According to optB88-vdW//r2SCAN+rVV10, the reaction [C4H10N]* + MoCl5 → Cl* + [C4H10N]MoCl4* at a full inhibitor layer of butylamine (bound by BuNH2 → C4H10N* + ½ H2; 5.9 per nm²), less one molecule per cell, on bare Mo(110) (1.54 nm² cell) (remark: not checked against measurements) has a reaction energy to the fully separated products, referenced to the separated reactants of -0.49 eV. According to optB88-vdW//r2SCAN+rVV10, the reaction MoCl5 → MoCl4* + Cl* at a full inhibitor layer of 3-hexyne (bound by hexyne → C6H9* + ½ H2; 3.2 per nm²), less one molecule per cell, on clean (0001) surface of ruthenium (1.57 nm² cell) (remark: not checked against measurements; its electronic state is in doubt) has a ΔEr for forming the adsorbed products from the non-interacting reactants of -3.32 eV.